DFT results

Crystal, Symmetry, Case, Theory, "Near-Fermi-level density of states (DOS, window half-width ≈ 0.2 eV) [states/eV per atom]"
Ni3W(0001), No. 194, 8.4-Å-thick slab, TM, 0.755